Simulation summary

We ran r2SCAN+rVV10 on AuAc$_{4}$I$_{5}$ (#12) and found that its DOS at the Fermi level is 0.38 per eV per atom.